Simulation summary

HSE06 on r²SCAN geometries run on In-Ga-Zn oxide (amorphous, 3:2:1 metal atomic ratio), O atom (bonded to 1 In and 2 Ga; to 2 In and 2 Ga without the defect; 2.45 Å from the defect) at an O vacancy holding two H (charge +2; as one H on metal and a hydroxyl; the missing O was bonded to 3 In and 1 Ga; nearest metals In at 2.1 Å, In at 2.2 Å, Ga at 2.4 Å, In at 2.4 Å and Ga at 3.7 Å) (remark: such values missed their lab check; a learned potential made the glass; the sign means little, as η is near 1) finished: oxygen-17 quadrupolar coupling C_Q = -3.60 MHz